Simulation summary

Al2SiO5 with an amorphous structure, reaction Si-O + H2O → Si-OH + H-O of one molecule with one Si-O bond, breaking one 1.61 Å bond picked to give a low-energy product, where the target Si has 4 bonds to O and the outgoing O has 1 to Si and 1 to Al, meeting at 113° | PBE0-D3(BJ) on r2SCAN+rVV10 geometries (remark: barely checked against measurements; a learned potential made the glass; other bonds change too; probably about 0.2 eV too low, to judge by coupled cluster on molecules; the search is unsure in glasses with a metal; the highest of 2 saddles; includes the molecule's move from another atom, where it may react more easily; a higher saddle may lie on the way) | activation barrier (from the molecule's lowest state beside the bond): 2.03 eV
β-Si3N4(0001) with mixed NH2 (6.0 per nm²) and NH (6.0 per nm²) termination, reaction N-H* + Hf(MeCp)2Me(OMe) → N-Hf(MeCp)2(OMe)* + CH4 (first ligand exchange), surface supercell of 1.50 nm² | r2SCAN+rVV10 (remark: this method missed its lab check on barriers) | activation barrier (from the adsorbed state): 1.56 eV | transition-state energy (relative to the separated reactants): 0.79 eV | reverse barrier (from the adsorbed products): 2.13 eV | overall barrier (largest rise from any state to a later one, desorption included): 1.56 eV
otherwise H-covered Si(001)-2×1, with its top three layers of Ge, reaction Cl* + H* → HCl(g) (recombinative desorption) at the two atoms of one dimer (Ge-Cl and Ge-H), 2.36 nm² cell | HSE06-D3(BJ)//r2SCAN+rVV10 with a ωB97M-V cluster correction (remark: r2SCAN+rVV10 missed its lab check on barriers) | activation barrier: 2.00 eV | reverse barrier (from the adsorbed products): 0.19 eV | overall barrier (largest rise from any state to a later one, desorption included): 2.14 eV
amorphous HfO2, reaction Hf-O + NH3 → Hf-NH2 + H-O of one molecule with one Hf-O bond, at one 3.55 Å bond picked for a low transition state, with the attacked Hf bonded to 6 O, and the leaving O to 3 Hf at angles of 85°, 95° and 126° to the bond | r2SCAN+rVV10 (remark: barely checked against measurements; a learned potential made the glass; other bonds change too; probably about 0.2 eV too low, to judge by coupled cluster on molecules; the search is unsure in glasses with a metal; the attacked bond doesn't fully break) | activation barrier (from the molecule's lowest state beside the bond): 0.34 eV